Computed values

Formula & Case & Method & Remark & Frozen-atom removal energy (to take neutral Cl far away with every atom frozen) [eV] \\
\hline
surface obtained by adding 3.4 HCl units per nm² to clean Si(100) with p(2×2) dimer buckling & recoil ejection of Cl from the surface, outward normal impulse on an outermost chlorine atom bound to 1 surface silicon atom, 1.18 nm² simulation cell at 0 K & HSE06 on r2SCAN geometries & the same calculation in r2SCAN missed its lab check on differences between elements' cohesive energies & 4.13 \\